The band of the Ge-H stretch of GeH bonded to Ge and two Si (one mode per cell) at the reacting site after the step GeH4(g) → GeH3* + H* (at the two atoms of one dimer (bare Ge and bare Ge)) on Si(001)-2×1 with adsorbed H on all spectator sites (computational cell 2.4 nm² in area) was studied in r2SCAN+rVV10 (remark: the product may have lower forms), where its average bond length for the stretching mode equals 1.540 Å and its Cartesian spring constant between the bonded atoms along the internuclear axis equals 15.0 eV/Å².

The band of the N-H stretch of weakly hydrogen-bonded NH bonded to two Si (one mode per cell) at the reacting site after the step N-H* + SiMe3(NMe2) → N-SiMe3* + HNMe2 on NH2-terminated α-cristobalite SiO2(101) (4.9 NH2/nm²) (computational cell 1.6 nm² in area) was studied in PBEsol (remark: one of several forms of this termination; the product may have lower forms), where its average bond length for the stretching mode equals 1.040 Å.